| Crystal | Symmetry | System | Method | Remark | Substitutional energy [eV] |
|---|---|---|---|---|---|
| ordered InP₀.₇₅Sb₀.₂₅ | No. 1 | substitutional tin impurity at the indium site (site 1 of 8), 1 in 16 | r2SCAN+rVV10 | doubtful: it includes the strain energy of another functional's geometry | 1.2 |
| NbSnS₂Se₂ | No. 164 | substitutional vanadium impurity at the tin site, 1 in 4 | r2SCAN | doubtful: it includes the strain energy of another functional's geometry | -1.4 |
| Sc4RhPdGa2 | R-3m | Nb substituting for Sc (next to 4 Ga, 3 Pd and 1 Rh), 1 in 16 | PBEsol | - | 1.3 |
| BaIrGa₂ | No. 194 | substitutional zinc impurity at the gallium site, 1 in 16 | r2SCAN | - | 0.5 |